DFT results

compound	space group	method	remark	harmonic enthalpy of formation at 298 K [eV/atom]
hP12-WB2	No. 194	r²SCAN+rVV10//rev-vdW-DF2	not checked against measurements	-0.348